With r²SCAN, we obtain for MnOsAl (P4/nmm, tetragonal) (uniaxial [100] strain of +2%, laterally clamped) a lowest optical phonon frequency at Γ (imaginary shown as negative) of 125.8 1/cm.